First-principles data

crystal	symmetry	system	functional	remark	result
monoclinic HfO2	P21/c	Nb on Hf's site next to Y on Hf's site, charge +1, spin 1/2, about C1 symmetry, nucleus: O with 3 Hf at 2.03 to 2.16 Å, 2.74 Å from the atom with the most spin	r2SCAN on HSE06 geometries	in a test radical the isotropic part was over 25% off the all-electron value	¹⁷O A_iso -14.1 MHz; electron–nuclear dipolar coupling constant T for ¹⁷O (A∥ = A_iso + 2T) -13.6 MHz
dried amorphous SiO₂ surface with strained, exposed Si and a free OH density of 1.4 nm⁻²	-	C atom (bonded to 2 H, O and C; one of 4 alike) of intact adsorbed Si(OEt)4, coverage 0.69 per nm²	PBEsol ΔSCF on r2SCAN+rVV10 geometries	not checked against measurements; one small patch, and a learned potential made the glass; the surface is metastable, as it has a lower form; at best metastable, as a reacted form is lower	ΔEB C 1s (ref. C bonded to 2 H, O and C in gaseous TEOS) 0.31 eV